First-principles data

Within r2SCAN, Ti2W4CN5 (P3m1) is found to have a DOS within ~0.4 eV of EF of 0.413 states/eV per atom.